Relaxed structures from a DFT study of these cases:
- an O vacancy with 2 Al in place of 2 Hf beside it near the interface of monoclinic HfO2(001) on amorphous SiO2
- an O vacancy near the interface of monoclinic HfO2(001) on amorphous SiO2

They can include metastable forms and reference structures, such as a clean host or a free molecule. Learned potentials proposed many of the starting structures, and made any amorphous part.

A periodic cell (Al2Hf48O177Si39), relaxed in r2SCAN:
266
Lattice="11.4649 0 0 0.1224 11.5557 0 0 0 26.6217" pbc="T T T"
O 0.545 4.094 0.097
O 2.927 8.644 0.148
O 7.968 8.832 0.121
O 3.483 11.342 0.109
O 10.516 1.856 0.161
O 1.189 6.749 0.242
O 6.228 4.159 0.307
O 2.83 2.32 0.527
O 9.661 5.346 0.516
O 7.51 0.282 0.627
O 0.634 9.334 0.556
Hf 5.74 11.432 0.66
O 5.478 7.022 0.833
Hf 3.564 6.787 1.048
Hf 10.036 9.037 1.01
Hf 0.821 2.253 1.262
Hf 7.814 4.515 1.273
Hf 9.166 0.804 1.448
Hf 4.781 3.201 1.362
Hf 0.162 5.603 1.61
Hf 2.459 10.125 1.589
Hf 6.859 8.023 1.704
O 1.244 0.342 1.814
O 3.674 4.887 1.788
O 8.372 2.716 1.852
O 5.894 9.774 1.903
O 10.674 7.379 2.035
O 5.521 1.475 2.338
O 10.18 10.716 2.445
O 7.795 6.202 2.484
O 0.961 3.803 2.575
O 3.344 8.395 2.617
O 10.871 1.771 2.794
O 6.348 4.055 2.836
O 1.756 6.304 2.811
O 8.658 8.707 2.759
O 3.894 10.998 2.826
O 10.36 5.138 3.25
O 8.179 0.585 3.316
O 3.606 2.875 3.256
O 1.289 9.766 3.302
O 5.957 7.636 3.54
Hf 0.274 0.033 3.705
Hf 7.2 2.339 3.709
Hf 2.683 4.64 3.715
Hf 9.544 7.008 3.748
Hf 4.901 9.398 3.781
Hf 4.023 1.089 4.056
Hf 8.733 10.341 4.144
Hf 10.921 3.387 4.194
Hf 6.378 5.727 4.187
Hf 1.826 7.962 4.154
O 1.99 0.829 4.446
O 4.377 5.456 4.473
O 6.72 10.079 4.5
O 8.914 3.048 4.554
O 11.279 7.58 4.607
O 5.923 1.359 5.056
O 1.37 3.672 5.12
O 8.276 5.973 5.133
O 10.611 10.598 5.101
O 3.703 8.293 5.179
O 11.214 1.519 5.417
O 6.656 3.826 5.386
O 2.115 6.122 5.415
O 9.016 8.439 5.423
O 4.44 10.766 5.392
O 3.657 2.06 5.945
O 1.421 9.018 5.935
O 10.555 4.454 5.973
O 8.348 11.366 5.98
O 6.018 6.631 6.082
Hf 1.658 1.785 6.336
Hf 6.347 11.012 6.338
Hf 8.537 4.11 6.366
Hf 3.986 6.408 6.38
Hf 10.917 8.668 6.389
Hf 5.389 2.792 6.734
Hf 9.962 0.475 6.787
Hf 0.83 5.117 6.802
Hf 7.748 7.407 6.828
Hf 3.168 9.695 6.756
O 4.389 4.552 7.097
O 2.162 11.475 7.066
O 9.096 2.323 7.224
O 6.792 9.204 7.157
O 11.403 6.929 7.305
O 6.291 1.094 7.71
O 1.695 3.407 7.71
O 10.939 10.32 7.713
O 8.639 5.717 7.774
O 4.07 8.016 7.765
O 7.085 3.683 7.954
O 2.505 5.973 8.016
O 4.839 10.575 7.995
O 0.161 1.313 8.082
O 9.411 8.243 8.113
O 2.049 9.332 8.498
O 8.92 0.17 8.617
O 4.37 2.482 8.581
O 11.228 4.778 8.65
O 6.754 7.142 8.7
Hf 3.383 4.26 8.948
Hf 1.171 11.121 8.912
Hf 7.992 1.997 8.985
Hf 5.718 8.874 9.012
Hf 10.314 6.587 9.149
Hf 4.848 0.651 9.321
Hf 0.123 2.961 9.428
Hf 7.191 5.268 9.413
Hf 2.576 7.578 9.44
Hf 9.415 9.879 9.421
O 2.776 0.381 9.627
O 5.153 5.047 9.734
O 7.441 9.632 9.832
O 9.608 2.676 10.018
O 0.589 7.176 10.055
O 6.731 0.885 10.334
O 2.026 3.204 10.272
O 4.473 7.777 10.329
O 11.348 10.121 10.288
O 9.051 5.431 10.38
O 7.219 3.436 10.467
O 2.901 5.605 10.575
O 5.147 10.286 10.649
O 0.415 1.029 10.821
O 9.789 8.021 10.869
O 2.198 8.899 11.022
O 4.481 1.656 11.106
O 9.133 11.033 11.221
O 11.276 3.963 11.274
Hf 2.482 1.363 11.407
O 6.812 6.29 11.446
Al 9.449 3.947 11.476
Hf 4.819 6.024 11.531
Al 10.829 11.394 11.471
Hf 7.131 10.555 11.715
Hf 6.343 2.302 11.837
Hf 0.345 8.321 11.85
Hf 1.581 4.625 11.99
Hf 3.758 9.612 12.058
O 5.258 4.052 12.413
O 1.586 6.716 12.442
Hf 8.477 7.099 12.399
O 2.73 11.256 12.35
O 7.617 8.896 12.526
O 8.424 2.814 12.647
O 2.693 2.987 12.786
O 9.428 5.112 12.905
O 4.125 7.677 12.901
O 11.275 10.4 12.874
O 7.334 0.682 13.005
O 3.428 5.346 13.21
O 5.295 10.772 13.184
O 10.629 7.204 13.296
Si 4.1 3.518 13.482
Si 2.813 6.892 13.528
O 1.855 8.88 13.518
O 10.042 0.992 13.608
O 5.041 1.982 13.574
Si 8.511 1.591 13.713
O 0.523 4.788 13.652
Si 10.639 5.619 13.892
Si 4.907 0.446 14.218
Si 11.022 11.277 14.229
O 7.988 6.866 14.357
O 3.403 0.449 14.781
O 0.806 0.171 14.94
O 3.968 3.712 15.05
O 2.49 7.14 15.115
Si 1.757 8.617 15.118
O 8.058 1.86 15.261
O 10.05 10.553 15.263
O 5.89 0.422 15.493
O 10.386 5.352 15.478
O 0.258 8.567 15.694
Si 2.351 11.402 15.676
Si 8.024 7.223 15.913
O 2.546 9.804 15.881
O 9.104 8.393 16.221
Si 6.781 1.53 16.264
Si 10.392 9.304 16.251
O 6.592 7.726 16.446
Si 4.524 3.694 16.547
O 5.95 2.899 16.571
O 4.615 5.247 16.962
Si 10.009 5.515 17.042
O 8.482 6.046 16.964
O 2.306 0.533 17.111
O 3.398 2.968 17.442
O 4.334 7.858 17.596
O 7.168 0.837 17.676
O 11.106 6.558 17.673
Si 5.885 8.374 17.734
O 10.689 9.91 17.703
O 6.244 9.951 17.743
Si 3.889 6.32 17.942
O 2.286 6.156 17.961
Si 2.777 1.667 18.149
O 10.055 4.245 18.087
Si 7.049 11.07 18.612
Si 0.874 6.374 18.721
O 1.435 2.048 18.939
O 3.925 1.089 19.109
Si 10.152 10.526 19.096
O 8.535 10.62 19.094
O 6.382 7.824 19.191
O 10.773 0.391 19.305
O 4.518 5.968 19.396
O 1.013 7.695 19.617
Si 10.589 4.236 19.651
O 0.501 5.101 19.654
O 6.12 11.323 19.922
Si 0.309 1.484 19.953
Si 5.847 6.585 20.079
O 7.059 5.532 20.215
O 10.853 2.769 20.264
O 10.653 9.524 20.265
Si 4.757 0.684 20.426
O 1.815 10.017 20.473
Si 0.643 8.888 20.606
O 9.529 4.911 20.666
O 5.479 1.958 21.099
O 1.101 0.882 21.247
Si 8.093 5.045 21.364
O 3.785 11.545 21.431
O 5.362 6.975 21.584
Si 2.201 11.165 21.566
O 7.532 3.602 21.919
O 5.043 4.332 21.977
O 0.602 8.395 22.148
Si 6.013 3.049 22.151
Si 4.956 5.813 22.636
O 8.178 6.177 22.55
O 1.81 10.548 23.035
O 3.493 5.955 23.244
Si 0.821 9.303 23.467
O 5.894 2.353 23.626
O 5.989 5.857 23.883
Si 7.404 6.606 23.927
O 10.866 9.83 24.008
O 7.152 8.171 24.233
O 10.15 0.708 24.373
O 1.77 4.568 24.424
O 11.202 3.008 24.469
O 8.346 10.39 24.515
O 3.48 1.436 24.58
Si 3.243 5.159 24.64
O 1.409 8.39 24.654
Si 4.801 2.393 24.808
O 10.816 5.561 24.777
Si 9.863 10.762 24.841
O 4.229 3.892 24.905
Si 0.361 4.359 25.105
O 8.236 6.03 25.194
Si 11.097 1.629 25.255
Si 7.32 9.399 25.294
O 1.135 1.096 25.723
O 5.995 10.203 25.712
O 3.46 6.145 25.84
Si 9.736 6.254 25.758
Si 2.775 1.108 26.001
O 10.175 7.765 26.021
O 5.276 1.826 26.277
Si 1.426 8.229 26.25
O 10.016 10.776 26.462

A periodic cell (Al2Hf48O177Si39, charge -2), relaxed in r2SCAN:
266
Lattice="11.4649 0 0 0.1224 11.5557 0 0 0 26.6217" pbc="T T T"
O 10.527 1.853 0.141
O 0.545 4.102 0.084
O 2.918 8.656 0.127
O 7.966 8.839 0.108
O 3.498 11.355 0.101
O 1.184 6.759 0.216
O 6.254 4.182 0.317
O 2.839 2.335 0.521
O 9.661 5.347 0.491
O 0.631 9.349 0.546
O 7.508 0.283 0.633
Hf 5.736 11.439 0.705
O 5.474 7.049 0.817
Hf 3.564 6.804 1.049
Hf 10.037 9.044 1.006
Hf 0.829 2.263 1.253
Hf 7.841 4.516 1.288
Hf 9.175 0.806 1.446
Hf 4.81 3.213 1.378
Hf 0.181 5.614 1.603
Hf 2.477 10.135 1.586
Hf 6.871 8.016 1.704
O 1.264 0.353 1.792
O 8.393 2.714 1.841
O 3.705 4.902 1.773
O 5.93 9.774 1.908
O 10.682 7.381 2.006
O 5.543 1.476 2.339
O 10.201 10.719 2.429
O 7.812 6.207 2.476
O 0.989 3.812 2.558
O 3.372 8.409 2.601
O 8.676 8.712 2.738
O 10.887 1.78 2.764
O 1.79 6.319 2.778
O 3.936 11.01 2.798
O 6.377 4.049 2.852
O 3.641 2.889 3.244
O 10.383 5.149 3.224
O 8.211 0.595 3.316
O 1.324 9.786 3.29
O 5.978 7.637 3.534
Hf 0.299 0.053 3.696
Hf 7.242 2.348 3.737
Hf 2.716 4.656 3.71
Hf 9.57 7.024 3.744
Hf 4.936 9.412 3.791
Hf 4.065 1.101 4.061
Hf 8.755 10.342 4.149
Hf 10.949 3.398 4.187
Hf 6.411 5.73 4.207
Hf 1.867 7.978 4.16
O 2.029 0.841 4.414
O 8.947 3.071 4.534
O 4.413 5.444 4.47
O 6.748 10.092 4.485
O 11.316 7.614 4.557
O 5.966 1.369 5.055
O 1.409 3.689 5.099
O 8.315 5.987 5.116
O 10.649 10.608 5.078
O 3.748 8.307 5.173
O 11.248 1.53 5.36
O 6.71 3.836 5.429
O 2.16 6.141 5.38
O 9.047 8.45 5.383
O 4.48 10.788 5.382
O 3.703 2.087 5.925
O 10.591 4.463 5.939
O 1.468 9.031 5.924
O 8.387 11.347 5.979
O 6.053 6.632 6.072
Hf 1.696 1.791 6.317
Hf 8.582 4.117 6.4
Hf 4.021 6.416 6.391
Hf 10.951 8.701 6.361
Hf 6.381 11.013 6.365
Hf 10.002 0.497 6.781
Hf 5.431 2.782 6.772
Hf 0.877 5.125 6.789
Hf 7.784 7.411 6.828
Hf 3.216 9.713 6.782
O 2.23 11.497 7.033
O 4.472 4.574 7.114
O 6.802 9.182 7.112
O 9.113 2.326 7.183
O 11.448 6.942 7.215
O 6.348 1.089 7.709
O 1.761 3.413 7.689
O 8.667 5.718 7.749
O 10.997 10.337 7.687
O 4.125 8.018 7.759
O 0.221 1.349 7.967
O 2.554 5.973 7.991
O 9.47 8.274 8.038
O 4.899 10.577 8.004
O 7.133 3.663 8.071
O 2.123 9.372 8.51
O 9.01 0.208 8.607
O 4.411 2.482 8.568
O 11.259 4.788 8.563
O 6.803 7.136 8.7
Hf 1.231 11.188 8.919
Hf 8.079 2.003 9.046
Hf 3.449 4.275 8.965
Hf 5.764 8.884 9.034
Hf 10.385 6.632 9.073
Hf 4.924 0.672 9.385
Hf 0.261 2.973 9.38
Hf 9.541 9.895 9.409
Hf 7.205 5.285 9.486
Hf 2.638 7.609 9.464
O 2.873 0.371 9.598
O 7.526 9.675 9.703
O 5.22 4.937 9.802
O 9.76 2.659 9.941
O 0.64 7.181 9.947
O 6.822 1.003 10.34
O 2.114 3.236 10.262
O 9.117 5.594 10.338
O 4.551 7.779 10.327
O 11.429 10.179 10.263
O 0.543 1.018 10.583
O 2.955 5.644 10.564
O 7.625 3.51 10.749
O 5.256 10.314 10.697
O 9.851 8.092 10.762
O 4.504 1.666 11.116
O 11.316 4.091 11.127
O 2.221 8.824 11.054
Al 9.467 4.029 11.224
O 9.221 11.06 11.212
Hf 2.534 1.339 11.415
O 6.815 6.248 11.428
Hf 4.798 5.973 11.617
Hf 7.278 10.549 11.612
Al 10.95 11.462 11.554
Hf 0.347 8.298 11.793
Hf 1.601 4.623 12.005
Hf 6.412 2.295 12.075
Hf 3.845 9.58 12.148
Hf 8.486 7.075 12.337
O 2.744 11.225 12.324
O 7.667 8.854 12.44
O 5.216 4.041 12.499
O 1.513 6.69 12.45
O 2.657 2.953 12.782
O 9.35 4.868 12.836
O 11.384 10.08 12.817
O 6.508 0.391 12.899
O 4.159 7.58 12.88
O 10.889 0.902 13.041
O 3.345 5.357 13.197
O 10.522 7.026 13.154
O 7.857 2.594 13.41
Si 4.061 3.404 13.532
Si 2.757 6.941 13.529
O 4.962 1.972 13.644
O 0.467 4.668 13.614
O 2.068 8.742 13.583
O 5.008 10.333 13.561
Si 10.559 5.458 13.797
Si 11.382 11.245 14.022
Si 5.197 0.304 14.158
O 7.925 6.808 14.27
Si 8.911 2.572 14.666
O 1.276 11.469 14.851
O 3.733 0.428 15.005
O 3.782 3.723 15.064
O 10.273 10.786 15.118
O 2.449 7.031 15.166
Si 1.868 8.575 15.206
O 10.329 5.395 15.413
O 6.2 0.382 15.461
O 0.336 8.71 15.714
Si 2.638 11.27 15.705
Si 8.04 7.358 15.766
O 9.14 8.549 15.811
O 8.001 2.219 16.015
O 2.786 9.661 15.962
Si 10.405 9.48 16.072
O 6.632 7.889 16.357
Si 6.638 1.517 16.507
Si 4.235 3.595 16.58
O 5.539 2.684 16.756
O 8.512 6.281 16.917
O 4.509 5.12 17.03
Si 9.976 5.604 16.968
O 2.349 0.358 17.175
O 3.004 2.974 17.426
O 4.327 7.749 17.522
O 11.108 6.594 17.62
O 10.408 9.964 17.613
Si 5.837 8.343 17.671
O 6.01 9.936 17.825
Si 3.838 6.256 17.944
O 6.872 0.816 17.959
O 9.939 4.343 18.03
O 2.24 6.141 17.979
Si 2.616 1.593 18.152
Si 0.826 6.368 18.704
Si 6.81 10.992 18.76
O 1.219 1.826 18.905
O 6.37 7.75 19.108
Si 9.92 10.448 19.067
O 3.816 1.241 19.175
O 8.302 10.484 19.191
O 10.476 0.327 19.385
O 4.447 5.968 19.425
Si 10.487 4.257 19.575
O 0.424 5.079 19.607
O 0.98 7.667 19.638
Si 0.065 1.417 19.936
Si 5.809 6.567 20.047
O 5.86 11.204 20.072
O 10.68 2.767 20.157
O 6.999 5.493 20.201
O 10.513 9.403 20.163
Si 4.591 0.719 20.482
O 1.638 10.06 20.468
O 9.482 4.945 20.643
Si 0.522 8.871 20.575
O 5.415 1.933 21.166
O 0.826 0.883 21.287
Si 8.05 5.044 21.344
O 3.431 0.097 21.464
O 5.361 6.984 21.563
Si 1.991 11.212 21.571
O 7.514 3.593 21.908
O 5.038 4.341 22
O 0.487 8.399 22.13
Si 5.996 3.046 22.165
O 8.135 6.188 22.522
Si 4.95 5.835 22.629
O 1.662 10.565 23.039
O 3.484 5.972 23.235
Si 0.716 9.29 23.458
O 5.919 2.38 23.657
O 5.969 5.906 23.886
Si 7.394 6.638 23.911
O 10.753 9.781 24.004
O 7.159 8.207 24.218
O 10.173 0.699 24.355
O 1.773 4.574 24.415
O 11.211 3.008 24.456
O 8.287 10.46 24.532
O 3.502 1.456 24.584
Si 3.244 5.176 24.637
O 1.361 8.404 24.637
Si 4.816 2.417 24.828
O 10.815 5.562 24.759
Si 9.82 10.778 24.842
O 4.236 3.915 24.905
Si 0.363 4.363 25.095
Si 11.113 1.626 25.243
O 8.243 6.052 25.158
Si 7.294 9.424 25.304
O 1.153 1.101 25.703
Si 9.738 6.263 25.742
O 5.964 10.205 25.737
O 3.454 6.168 25.831
Si 2.79 1.122 26.001
O 10.175 7.77 26.008
Si 1.414 8.244 26.237
O 5.287 1.851 26.294
O 10.003 10.787 26.454

A periodic cell (Al2Hf48O177Si39, charge +2), relaxed in HSE06:
266
Lattice="11.4649 0 0 0.1224 11.5557 0 0 0 26.6217" pbc="T T T"
O 10.571 1.829 0.139
O 0.574 4.088 0.081
O 2.96 8.654 0.118
O 8.014 8.826 0.094
O 3.535 11.348 0.115
O 1.257 6.754 0.241
O 6.284 4.16 0.339
O 2.883 2.325 0.532
O 9.692 5.335 0.493
O 0.677 9.335 0.544
O 7.548 0.279 0.648
Hf 5.786 11.42 0.667
O 5.535 7.043 0.793
Hf 3.626 6.803 0.988
Hf 10.086 9.029 0.98
Hf 0.875 2.258 1.233
Hf 7.877 4.507 1.283
Hf 9.218 0.799 1.433
Hf 4.834 3.206 1.381
Hf 0.214 5.609 1.584
Hf 2.508 10.128 1.569
Hf 6.917 8.019 1.678
O 1.3 0.344 1.809
O 3.742 4.919 1.792
O 8.427 2.705 1.862
O 5.963 9.766 1.914
O 10.728 7.376 2.024
O 5.581 1.488 2.38
O 10.24 10.719 2.449
O 7.848 6.206 2.48
O 1.016 3.813 2.555
O 3.397 8.401 2.602
O 8.718 8.708 2.735
O 10.934 1.777 2.768
O 1.793 6.308 2.817
O 3.963 10.999 2.808
O 6.426 4.053 2.868
O 3.65 2.879 3.236
O 10.405 5.138 3.219
O 8.25 0.584 3.321
O 1.357 9.774 3.297
O 6.006 7.625 3.518
Hf 0.337 0.036 3.671
Hf 7.276 2.327 3.705
Hf 2.75 4.654 3.681
Hf 9.608 7.008 3.714
Hf 4.965 9.395 3.757
Hf 4.098 1.094 4.031
Hf 1.893 7.97 4.136
Hf 8.799 10.334 4.126
Hf 10.976 3.393 4.152
Hf 6.441 5.734 4.179
O 2.062 0.83 4.439
O 4.446 5.433 4.5
O 6.789 10.079 4.498
O 8.979 3.06 4.558
O 11.345 7.611 4.586
O 5.992 1.362 5.071
O 1.424 3.684 5.105
O 8.333 5.986 5.127
O 10.684 10.596 5.115
O 3.772 8.298 5.185
O 11.28 1.519 5.372
O 6.746 3.836 5.444
O 2.196 6.134 5.406
O 9.079 8.445 5.384
O 4.511 10.769 5.376
O 3.734 2.106 5.91
O 10.619 4.481 5.922
O 1.505 9.035 5.942
O 8.432 11.359 5.984
O 6.084 6.663 6.069
Hf 1.735 1.799 6.275
Hf 10.991 8.711 6.332
Hf 6.427 11.033 6.304
Hf 8.626 4.118 6.358
Hf 4.065 6.423 6.358
Hf 5.456 2.798 6.725
Hf 0.898 5.13 6.739
Hf 3.252 9.715 6.748
Hf 10.049 0.491 6.759
Hf 7.819 7.427 6.775
O 4.513 4.592 7.141
O 6.864 9.207 7.144
O 2.269 11.5 7.072
O 9.161 2.326 7.212
O 11.482 6.948 7.235
O 6.394 1.119 7.714
O 1.782 3.444 7.698
O 8.696 5.75 7.755
O 4.158 8.034 7.796
O 11.047 10.335 7.763
O 0.266 1.355 7.978
O 2.595 5.993 8.025
O 9.495 8.286 8.036
O 4.944 10.598 7.964
O 7.188 3.681 8.095
O 4.415 2.486 8.528
O 11.237 4.777 8.526
O 2.159 9.37 8.548
O 9.057 0.202 8.624
O 6.819 7.148 8.705
Hf 3.474 4.273 8.931
Hf 1.275 11.183 8.884
Hf 8.125 1.979 8.994
Hf 10.368 6.599 8.983
Hf 5.839 8.917 8.971
Hf 4.961 0.681 9.285
Hf 0.303 2.997 9.326
Hf 7.222 5.314 9.432
Hf 2.695 7.604 9.412
Hf 9.564 9.888 9.413
O 2.915 0.35 9.63
O 5.227 4.971 9.836
O 7.575 9.707 9.774
O 9.79 2.629 9.999
O 0.676 7.143 9.953
O 2.142 3.254 10.266
O 9.095 5.608 10.348
O 6.821 0.976 10.354
O 4.558 7.858 10.406
O 11.477 10.198 10.456
O 0.599 1.091 10.575
O 2.967 5.69 10.615
O 5.299 10.331 10.584
O 9.881 8.09 10.716
O 7.623 3.506 10.757
O 4.553 1.758 11.011
O 11.354 4.174 11.065
O 2.244 8.834 11.12
Al 9.523 4.048 11.175
O 9.271 11.075 11.209
Al 10.785 0.128 11.388
Hf 2.612 1.35 11.385
O 6.79 6.251 11.445
Hf 4.808 5.996 11.592
Hf 0.297 8.204 11.611
Hf 7.3 10.621 11.654
Hf 6.35 2.437 11.866
Hf 3.936 9.557 11.919
Hf 1.585 4.664 11.964
Hf 8.45 7.075 12.337
O 5.046 3.983 12.396
O 7.741 8.897 12.405
O 2.97 11.231 12.351
O 1.536 6.811 12.585
O 2.553 2.977 12.786
O 9.361 4.62 12.849
O 11.023 0.625 13.036
O 7.562 0.788 12.967
O 4.049 7.72 12.996
O 10.457 6.885 13.052
O 5.558 10.705 13.105
O 3.384 5.34 13.303
O 0.541 9.793 13.362
O 4.641 1.724 13.455
Si 3.982 3.352 13.494
O 0.493 4.671 13.592
Si 2.807 6.833 13.6
O 7.043 3.046 13.706
Si 10.513 5.33 13.77
O 1.743 9.235 13.882
Si 4.915 0.271 14.13
O 7.904 6.778 14.233
Si 11.562 11.246 14.231
Si 7.482 1.669 14.318
O 1.233 0.136 15.118
O 3.957 3.501 15.063
O 2.39 7.202 15.131
O 3.935 11.209 15.074
O 6.173 0.779 15.18
O 10.345 10.8 15.174
O 10.259 5.19 15.371
Si 1.586 8.564 15.446
Si 7.984 7.356 15.726
O 8.872 8.726 15.673
O 8.13 1.832 15.81
O 11.5 8.524 15.765
Si 2.62 11.15 15.989
Si 10.203 9.466 16.108
O 6.542 7.745 16.331
O 2.349 9.603 16.398
Si 6.717 1.592 16.631
Si 4.377 3.674 16.592
O 5.782 2.866 16.836
O 4.506 5.248 16.826
Si 10.007 5.543 16.931
O 8.634 6.391 16.864
O 2.811 0.448 17.275
O 3.206 3.048 17.494
O 11.226 6.459 17.507
O 4.331 7.782 17.608
O 10.213 9.886 17.637
Si 5.882 8.262 17.703
O 6.157 9.848 17.802
O 6.829 0.718 17.923
Si 3.891 6.253 17.942
O 9.887 4.333 18.032
O 2.302 6.128 17.997
Si 2.772 1.71 18.279
Si 0.86 6.299 18.689
O 1.262 1.804 18.78
Si 6.817 10.912 18.825
O 6.449 7.647 19.096
Si 9.917 10.432 19.13
O 10.566 0.279 19.281
O 4.599 5.792 19.313
O 8.309 10.557 19.323
O 3.87 1.463 19.409
O 0.462 4.994 19.547
Si 10.505 4.211 19.561
O 0.917 7.611 19.605
Si 0.132 1.381 19.859
Si 5.902 6.438 20.024
O 5.779 11.148 20.024
O 10.712 2.702 20.069
O 7.105 5.395 20.202
O 10.536 9.389 20.187
O 1.672 9.979 20.46
Si 4.631 0.707 20.613
Si 0.537 8.811 20.587
O 9.57 4.891 20.678
O 0.911 0.842 21.18
O 5.591 1.777 21.328
Si 8.138 4.991 21.384
O 3.459 0.018 21.503
O 5.376 6.869 21.496
Si 2.014 11.144 21.556
O 7.626 3.544 21.965
O 5.139 4.243 22.01
O 0.501 8.34 22.133
Si 6.124 2.982 22.254
O 8.19 6.167 22.52
Si 5.003 5.749 22.606
O 1.631 10.537 23.016
O 3.532 5.874 23.192
Si 0.719 9.246 23.455
O 6.038 2.381 23.764
O 6.015 5.893 23.857
Si 7.438 6.625 23.9
O 10.76 9.727 24.012
O 7.206 8.193 24.203
O 10.244 0.663 24.35
O 1.812 4.543 24.423
O 11.242 2.988 24.454
O 8.318 10.461 24.53
O 3.575 1.435 24.599
Si 3.285 5.138 24.618
O 1.391 8.385 24.636
O 10.855 5.543 24.761
Si 9.855 10.759 24.835
Si 4.876 2.405 24.867
O 4.277 3.89 24.94
Si 0.397 4.341 25.085
Si 11.158 1.608 25.237
O 8.28 6.046 25.155
Si 7.339 9.406 25.283
O 1.205 1.117 25.723
Si 9.773 6.238 25.734
O 6.01 10.179 25.737
O 3.5 6.16 25.789
Si 2.843 1.117 26.005
O 10.231 7.734 26.034
Si 1.458 8.231 26.23
O 5.314 1.83 26.341
O 10.034 10.771 26.454
